At the DFT-PBEsol level, the 8-formula-unit BaZrO3 perovskite supercell with 1 Si substituted for Zr (stress-relaxed, space-group P1, pseudocubic cell edges a ≤ b ≤ c) (remark: not checked against measurements; functionals disagree on how polar it is; its symmetry isn't settled; includes local shifts around the defects) shows a mean polar displacement of Zr along a of 0.018 Å, a mean polar displacement of Zr along b of 0.019 Å and a mean polar displacement of Zr along c of 0.021 Å.
At the r²SCAN+rVV10 level, Pca2₁ Hf0.5Zr0.5O2 with Sc on 6.25% and P on 6.25% of the cation sites (no applied stress, one SQS realization with cell contents Hf14Zr14Sc2P2O64) shows a volume per cation site of 33.34 Å³ and a mean polar displacement of the anions from their fluorite sites of 0.244 Å.
At the HSE06 ΔSCF on r²SCAN geometries level, a Zn atom (neighbours O at 1.87, 1.96, 1.99 and 1.99 Å; nearest metal Zn at 2.84 Å) in amorphous Ga-Zn oxide (Ga:Zn = 1:1) (defect-free, quenched sample 6) (remark: not checked against measurements; a learned potential made the glass) shows a core-level Zn 2p binding-energy shift (relative to its element's mean in the defect-free film) of 0.16 eV.
At the transition-state theory on r²SCAN+rVV10 level, the reaction O-H* + O-NbCl4* → (O)2NbCl3* + HCl (later ligand exchange; following O-H* + NbCl5 → O-NbCl4* + HCl; the grafted Nb is bonded to one O and one OH of the surface) on amorphous SiO2 with a surface OH concentration of 4.1 per nm² (periodic surface cell, 1.45 nm²) (remark: this method missed its lab check on barriers; a higher saddle may lie on the way; one patch of a glass that a learned potential made; the products lie above the transition state) shows a log10 of the rate constant of crossing the barrier in s⁻¹ (100 °C) of 5.9, a log10 of the rate constant of crossing the barrier in s⁻¹ (200 °C) of 7.2, a log10 of the rate constant of crossing the barrier in s⁻¹ (300 °C) of 8.1 and a log10 of the rate constant of crossing the barrier in s⁻¹ (400 °C) of 8.7.
At the r²SCAN+rVV10 level, a gain peak (mostly the symmetric B-H stretch of BH2 bonded to two Ge) in the infrared difference spectrum (after less before, reacting groups only, field normal to the surface, 20 cm-1 line width) of the step B2H6(g) → BH3* + BH3(g) (at two bonded surface atoms (bare Ge and bare Ge)) on otherwise H-terminated Ge(110) (supercell cross-section 1.4 nm²) (remark: not checked against measurements; the product may have lower forms) shows an infrared intensity gained (per cell, as that of one line of the same height) of 20 km/mol.
According to HSE06 + one-dimensional multiphonon theory, the complex formed by a substitutional Bi dopant and the N interstitial (Bi_Si–N_i) in silicon-I (total magnetic moment 0 μB for q = +2 and 1 μB for q = +1) (remark: such values missed their lab check badly, and real capture can be far faster) has a direct multiphonon capture cross-section at 300 K (hole capture at charge +1) of 1.7e-16 cm², a direct multiphonon capture cross-section at 150 K (hole capture at charge +1) of 1e-16 cm², a direct multiphonon capture cross-section at 450 K (hole capture at charge +1) of 2e-16 cm², a direct multiphonon capture coefficient at 300 K (hole capture at charge +1) of 2.7e-09 cm³/s and an activation energy of the capture cross-section near 300 K (hole capture at charge +1) of 0.01 eV.
According to DFT-r2SCAN, the complex formed by an Al substitutional on Si and an O vacancy (AlSi–VO) in HfSiO4 (hafnium silicate) [I4_1/amd, No. 141] (q = +1) has a Bader charge of O (one atom 1.7 Å from the defect's centre) of -1.46 e, a Bader charge of O (mean over 2 atoms 1.9 Å from the defect's centre) of -1.42 e, a Bader charge of Hf (one atom 2.8 Å from the defect's centre) of 2.73 e, a Bader charge of O (mean over 2 atoms 3.0 Å from the defect's centre) of -1.48 e, a Bader charge of O (one atom 3.2 Å from the defect's centre) of -1.59 e and a Bader charge of Hf (one atom 3.3 Å from the defect's centre) of 2.71 e.
At the transition-state theory on RPBE//r²SCAN+rVV10 level, the reaction N (adatom) + Si (top layer) → N (top layer) + Si (adatom) (an adatom's exchange into the top layer) on clean 2×1 surface of pseudomorphic Si0.75Ge0.25(001) with the Si in-plane lattice parameter (in-plane strain −1.0%) (periodic surface cell, 2.36 nm²) (remark: not checked against measurements; may be too high, as neighbouring dimers tilt alike at a saddle; one random arrangement of the alloy) shows a log10 of the rate constant of crossing the barrier in s⁻¹ (400 °C) of 7.3, a log10 of the rate constant of crossing the barrier in s⁻¹ (600 °C) of 8.6, a log10 of the rate constant of crossing the barrier in s⁻¹ (800 °C) of 9.4 and a log10 of the rate constant of crossing the barrier in s⁻¹ (1000 °C) of 10.0.
According to RPBE on r²SCAN geometries, a neutral vacancy (VAl) in Al (aluminum) [Fm-3m, No. 225] (remark: not checked against measurements) has a formation energy of 0.55 eV.
At the DLPNO-CCSD(T)/CBS//B3LYP-D4 plus ωB97M-V/SMD solvation level, H3O⁺-mediated Si–O bond hydrolysis in Si(OSiH3)2F–OSiH3 (SiO2 cluster model) in aqueous solution (1 M etchant, 3 more waters treated explicitly, associative channel) (remark: this method missed its lab check; in ωB97M-V/SMD it lies below a neighboring minimum, so is no barrier from that side; probably too high, as the hydronium must stay beside the bond) shows a Gibbs energy of the third transition state relative to the separated reactants (Si-O breaks, 25 °C) of 91.2 kJ/mol.
At the optB88-vdW//rev-vdW-DF2 level, the reaction 21/2 [AlH(CH3)2]2(g) + 3 [CuI]3(g) → Cu9Al4(s) + 8 Al(CH3)3(g) + 9 Al(CH3)2I(g) + 21/2 H2(g) (remark: this method missed its lab check, putting depositions too far uphill) shows an electronic reaction energy of -3.31 eV, a reaction free energy with each gas at 1 bar (200 °C) of -13.36 eV, a reaction free energy with each gas at 1 bar (300 °C) of -15.29 eV and a reaction free energy with each gas at 1 bar (400 °C) of -17.23 eV.
According to r²SCAN+rVV10, polar orthorhombic HfO2 whose cation sites are 6.25% Al and 6.25% Gd, with 3.12% of the O sites vacant to compensate (no applied stress, one SQS realization with cell contents Hf28Al2Gd2O62) (remark: the polar phase is strongly distorted) has a volume per cation site of 33.22 Å³ and a mean polar displacement of the anions from their fluorite sites of 0.148 Å.
At the transition-state theory with Eckart tunneling on r²SCAN-D4//ωB97X-D3(BJ) level, the gas-phase ligand exchange RhCl3 + SiH3N(CH3)2 → Rh(N(CH3)2)Cl2 + SiH3Cl (remark: not checked against measurements; in ωB97M-V at 300 °C it's limited by collisions, so only an upper bound; a ground state's spin is unsure; part of the path wasn't followed, so the barrier may be higher; needs a change of spin, so may be far slower; overstated, as the saddle lies below the reactants) shows a log10 of the rate constant in cm³ molecule⁻¹ s⁻¹ (100 °C, singlet path, high-pressure limit) of -9.5, a log10 of the rate constant in cm³ molecule⁻¹ s⁻¹ (200 °C, singlet path, high-pressure limit) of -9.5, a log10 of the rate constant in cm³ molecule⁻¹ s⁻¹ (300 °C, singlet path, high-pressure limit) of -9.4 and a log10 of the rate constant in cm³ molecule⁻¹ s⁻¹ (400 °C, singlet path, high-pressure limit) of -9.4.
According to optB88-vdW//rev-vdW-DF2, Mo(PF3)5 adsorbed on Mo(110) precovered with 3.4 I per nm² (1.75 nm² cell) (remark: the same calculation in rev-vdW-DF2 missed its lab check on clean surfaces; an adsorbed state may be short-lived) has a formation energy (against Mo(s), HF(g), PH3(g) and H2(g)) of -11.97 eV.
According to DFT-r2SCAN, an O atom (bonded to 3 In and 1 Zn; 3.70 Å from the defect) at interstitial H (charge +1; as a hydroxyl; nearest metals Zn at 2.4 Å, Zn at 2.5 Å, Zn at 2.6 Å, Zn at 2.7 Å and In at 2.7 Å) in In-Zn-O in the amorphous phase (In:Zn at. ratio 1:2) (remark: not checked against measurements; a learned potential made the glass; without the cell's charged background, about 0.2 eV higher per unit of positive charge; with the core hole its sign may differ) has an initial-state O 1s binding-energy shift (relative to its element's mean in the defect-free film) of 0.02 eV and an initial-state O 1s binding-energy shift (relative to the same atom without the defect) of 0.08 eV.
At the transition-state theory with Eckart tunneling on ωB97M-V//ωB97X-D3(BJ) level, the gas-phase protolysis WH2Cp2 + PH3 → WH2(PH2)Cp + CpH (remark: this method missed its lab check on rates) shows a log10 of the reaction probability per collision (100 °C, high-pressure limit) of -31.4, a log10 of the reaction probability per collision (200 °C, high-pressure limit) of -25.6, a log10 of the reaction probability per collision (300 °C, high-pressure limit) of -21.9 and a log10 of the reaction probability per collision (400 °C, high-pressure limit) of -19.2.
At the r²SCAN on HSE06 geometries level, the complex formed by antisite As on the Ga sublattice and antisite Ga on the As sublattice (AsGa–GaAs) in zinc blende gallium arsenide [F-43m, No. 216] (charge +1, spin 1/2, about Cs symmetry, nucleus: Ga with 3 Ga at 2.39 to 2.49 Å and 1 As at 2.52 Å, part of the defect and with the most spin) (remark: probably depends on the cell's size; sensitive to the k-mesh) shows a net spin on the atom (in its Voronoi cell) of 0.207 electrons.
According to detailed balance with unit sticking on r²SCAN+rVV10//rev-vdW-DF2, Al(CH3CH(CH2)CH3)2(CH2CHCH2) on an Al-terminated NiAl(100) slab (remark: the same calculation in rev-vdW-DF2 missed its lab check on binding energies) has a log10 of the desorption rate constant in s⁻¹ (200 °C) of -15.5, a log10 of the desorption rate constant in s⁻¹ (300 °C) of -9.3 and a log10 of the desorption rate constant in s⁻¹ (400 °C) of -5.1.
According to DFT-r2SCAN, an O atom (bonded to 3 In and 1 Zn; to 2 In and 1 Zn without the defect; 2.50 Å from the defect) at interstitial H (charge -1; as H on metal; nearest metals In at 1.9 Å, In at 2.0 Å, Zn at 2.3 Å, Zn at 2.8 Å and In at 3.2 Å) in amorphous mixed oxide of indium, gallium and zinc in the atomic proportions 3:1:2 (remark: such values missed their lab check; a learned potential made the glass; usually not the lowest form at this charge) has a quadrupole coupling C_Q of ¹⁷O of 3.24 MHz and a field-gradient asymmetry η of 0.29.
According to DFT-r2SCAN, interstitial O near the interface of SiO2 on Si(110) (1.7 Å into the Si from interface 1, bonded to 2 Si at charge 0, bonded to 2 Si at charge -2) (remark: one site in one model; a metastable level in HSE06; its rebonding leaves an atom further out short of a bond; its depth differs with its charge; the same calculation in HSE06 missed its lab check) has a transition level above valence band of Si (-1/-2) of 0.72 eV.
At the DFT-r2SCAN level, ZrN (zirconium nitride) [Fm-3m, No. 225] (tensile axis ∥ [221], all other σ_ij = 0) shows a shortest Zr-N distance (among the unstrained crystal's neighbours, at the highest stress) of 2.19 Å and a longest Zr-N distance (among the unstrained crystal's neighbours, at the highest stress) of 2.61 Å.
According to LAK on r²SCAN geometries, a Zn atom (bonded to 4 O; 2.42 Å from the defect) at interstitial H (charge +1; as a hydroxyl; nearest metals Zn at 2.4 Å, Zn at 2.4 Å, Zn at 2.5 Å, In at 2.8 Å and Ga at 2.8 Å) in amorphous mixed oxide of indium, gallium and zinc in the atomic proportions 1:3:6 (remark: such values missed their lab check; a learned potential made the glass; includes a lasting rearrangement of the glass) has a quadrupole coupling C_Q of ⁶⁷Zn of 11.5 MHz.
According to DFT-r2SCAN, Pd at the Ir(111)/TiN(111) coincidence interface with Ti-terminated TiN (substituting on the most compressed Ir site, one solute atom per 1.02 nm², matched at 16:13 surface cells, rotated by 13.9°, TiN strained by 0.8% and 0.8%) (remark: not checked against measurements; an idealized interface, with no sites tried inside the TiN) has a segregation energy from a substitutional site in bulk Ir (negative if bound) of -0.15 eV.
At the ωB97M-V/C-PCM//B3LYP-D4 level, Y-O bond scission by aqueous HF2⁻ in Y(OH)2(H2O)-OSi(OH)3 (a model cluster for Y silicate) (3 additional explicit H₂O, etchant at 1 mol L⁻¹, path starting with binding of the new group at the metal center) (remark: this method missed its lab check; the change with temperature is unreliable; the metal has fewer neighbors than in many solids, so may react far more easily than its film; the metal may hold too few waters; ωB97M-V's barriers on metals are below measured ones; forms with a further bridge, which can be much lower, were left out) shows a log10 of the Eyring rate per bond in s⁻¹ (80 °C, 1 mol/L of etchant) of 7.8.
At the DFT-PBEsol level, the band of the symmetric C-H stretch of CH2 bonded to two C (one mode per cell) at the reacting site after the step O-H* + Ru(EtCp)2 → O-Ru(EtCp)* + EtCpH on hydroxylated α-Al2O3(0001) (15.3 bridging OH/nm²) (supercell cross-section 1.4 nm²) (remark: such values missed their lab check in r2SCAN+rVV10; the product may have lower forms) shows a harmonic wavenumber of 2916 cm-1.
According to DFT-r2SCAN, Pca2₁ HfO2 with Si on 6.25% and Sn on 6.25% of the cation sites (cell and ions relaxed to zero stress, single Hf28Si2Sn2O64 SQS cell, single-domain state, 1 along the long axis, 3 along P measured from the fluorite phase) (remark: not checked against measurements; the polar phase is strongly distorted) has a piezoelectric constant d33,f of a clamped film (along c) of -8.11 pm/V.
According to rev-vdW-DF2, the reaction Pt(CH3)3(Cp)* → Pt(CH2)(CH3)2(Cp)* + H* on Si-terminated PtSi(011) (axes b < a < c) precovered with 3.8 N(CH3)2 per nm² (cell cross-section 1.58 nm^2) (remark: this method missed its lab check on clean surfaces' barriers; it binds differently on the clean surface) has an energy of the transition state less that on the clean surface, both relative to the gas of 0.86 eV.
According to DFT-r2SCAN, an O atom (neighbours Zn at 1.92 Å (which has 4 O), In at 2.03 Å (3 O), In at 2.18 Å (5 O); 3.89 Å from the defect) at an O vacancy holding one H (charge 0; as H on metal; the missing O was bonded to 3 In; nearest metals In at 1.8 Å, In at 2.3 Å, In at 2.3 Å, Zn at 3.1 Å and In at 3.5 Å) in In-Zn-O in the amorphous phase (In:Zn at. ratio 2:1) (remark: not checked against measurements; a learned potential made the glass; it may ionize in a larger cell; this form is never the stable one in HSE06) has an isotropic ¹⁷O hyperfine coupling of -26.9 MHz, a principal ¹⁷O hyperfine value (smallest in size) of -16.9 MHz, a principal ¹⁷O hyperfine value (middle in size) of -17.3 MHz and a principal ¹⁷O hyperfine value (largest in size) of -46.5 MHz.
According to B3LYP-D4/C-PCM, the first transition state in the aqueous oxidation of the Ge-Si bond of GeH2(SiH3)-SiH3 (a cluster model of SiGe) by H2O2 (1 further explicit water, etchant at 1 mol/L, multistep oxidation; at this point: Si-O forms) has a Ge-Si distance (bond to the leaving group) of 2.395 Å and a magnitude of the imaginary frequency of 92 cm-1.
At the r²SCAN+rVV10 level, the reaction Ga* + 3 F* + 2 Sn(acac)2(g) → Ga vacancy + GaF(acac)2(g) + 2 SnF(acac)(g) at a top Ga atom (originally bonded to 6 F) on six-coordinated surface site of GaF3(01-12) (2.01 nm^2 surface supercell) (remark: this method missed its lab check on which materials etch) shows an overall reaction energy per atom removed of 3.08 eV.
According to DFT-r2SCAN, an O atom (bonded to 4 In at 2.16 to 2.38 Å) in amorphous In2O3 (a-In2O3) (non-defective cell, melt-quench realization 6) (remark: such values missed their lab check; a learned potential made the glass) has a quadrupole coupling C_Q of ¹⁷O of 2.80 MHz and a field-gradient asymmetry η of 0.23.
At the PBEsol on HSE06 geometries level, F on O's site next to a vacancy of O in ZrSiO4 [I41/amd] (charge -2, spin 1/2, about Cs symmetry, nucleus: Zr with 6 O at 2.11 to 2.33 Å and 1 F at 2.26 Å, 3.38 Å from the atom with the most spin) (remark: hardly checked against measurements for such a metal; much of the isotropic part may be the PAW potential's error; the isotropic part is numerically unsure by about 3 MHz; the orbital term is left out, and may be large; the isotropic part lacks core polarization) shows an isotropic ⁹¹Zr hyperfine coupling a of 12.8 MHz.